{"compound": "As6Ba3Cr4Mn2", "space_group": "#71", "method": "DFT-PBE", "ΔEf [eV atom⁻¹]": -0.6}
{"compound": "Ba3BiF5Mn", "space_group": "#166", "method": "r2SCAN+U", "net magnetic moment μ [μ_B/atom]": 0.0}